Crystal & Case & Theory & Remark & Result \\
\hline
Ir(111) slab with a p(2×2) array of O adatoms in threefold fcc positions (¼ monolayer) & C atom (bonded to 3 H and Si; C-Si 1.86 Å; one of 5 alike) of intact adsorbed SiMe3(NHSiMe3), θ = 0.98 nm⁻² & r²SCAN on r²SCAN+rVV10 geometries & - & Bader charge of C (ground state) -0.76 e; Bader charge of C (with the core hole, counting its charge) -1.40 e; adsorbate's gain of Bader electrons with the core hole (which overstates the charge transfer) 0.29; range of the initial-state C 1s shifts over the like atoms (highest less lowest) 0.38 eV \\
bare ($\bar{1}$11) surface of monoclinic HfO$_2$ & C atom (bonded to 2 O, and to O and Hf of the surface) of intact adsorbed CO2, θ = 0.76 nm⁻² & r²SCAN on r²SCAN+rVV10 geometries & less sure, as electrons probably drifted into a level that the hole pulls down & Bader charge of C (with the core hole, counting its charge) 0.96 e; adsorbate's gain of Bader electrons with the core hole (which overstates the charge transfer) 0.88 \\
pristine tungsten (110) substrate & C atom (in C4H4; bonded to H and C, and to 3 W of the surface) of reacted thiophene (split into C4H4 (on W) and S (on W)), θ = 0.88 nm⁻² & r²SCAN on r²SCAN+rVV10 geometries & other products may be lower & Bader charge of C (ground state) -0.62 e; Bader charge of C (with the core hole, counting its charge) -1.32 e; adsorbate's gain of Bader electrons with the core hole (which overstates the charge transfer) 0.89 \\
bare Si(100), with buckled dimers (p(2×2)) & C atom (in C3H10NSi; bonded to 3 H and Si; one of 3 alike) of reacted SiMe3(NHSiMe3) (split into C3H9Si (on Si) and C3H10NSi (on Si)), coverage 0.85 per nm² & r²SCAN on r²SCAN+rVV10 geometries & other products may be lower & Bader charge of C (ground state) -0.64 e; Bader charge of C (with the core hole, counting its charge) -1.38 e; adsorbate's gain of Bader electrons with the core hole (which overstates the charge transfer) 0.27; range of the initial-state C 1s shifts over the like atoms (highest less lowest) 0.12 eV \\
O(2×2)/Ru(0001) surface with hcp-site O at 1/4 ML coverage & C atom (bonded to H, 2 C and Ru, and to Ru of the surface) of intact adsorbed RuCp2, θ = 0.99 nm⁻² & r²SCAN on r²SCAN+rVV10 geometries & - & Bader charge of C (ground state) -0.22 e; Bader charge of C (with the core hole, counting its charge) -1.20 e; adsorbate's gain of Bader electrons with the core hole (which overstates the charge transfer) 0.48 \\
amorphous InGaZnO$_4$ bearing 6.9 OH groups per square nanometer & C atom (bonded to 3 H and C) of intact adsorbed acetic acid, θ = 0.86 nm⁻² & r²SCAN on r²SCAN+rVV10 geometries & one small patch, and a learned potential made the glass; the surface is metastable, as it has a lower form & Bader charge of C (ground state) -0.05 e; Bader charge of C (with the core hole, counting its charge) -1.13 e; adsorbate's gain of Bader electrons with the core hole (which overstates the charge transfer) 0.13 \\
low-cristobalite SiO$_2$ (101) facet terminated by single silanols at 4.9/nm² & C atom (in C6H14NSi; bonded to 3 H and Si; one of 2 alike) of the adsorbed product of the step O-H* + SiMe3(NC4H8) → O-SiMe2(NC4H8)* + CH4, θ = 0.61 nm⁻² & r²SCAN on r²SCAN+rVV10 geometries & the product may have lower forms & Bader charge of C (ground state) -0.79 e; Bader charge of C (with the core hole, counting its charge) -1.42 e; adsorbate's gain of Bader electrons with the core hole (which overstates the charge transfer) 0.08 \\
Mo(110)-(2×1) with 0.5 ML of O in threefold hollow sites & C atom (bonded to H and 2 C; one of 5 alike) of intact adsorbed PhSH, θ = 0.89 nm⁻² & r²SCAN on r²SCAN+rVV10 geometries & - & Bader charge of C (ground state) -0.02 e; Bader charge of C (with the core hole, counting its charge) -1.25 e; adsorbate's gain of Bader electrons with the core hole (which overstates the charge transfer) 0.62; range of the initial-state C 1s shifts over the like atoms (highest less lowest) 0.27 eV \\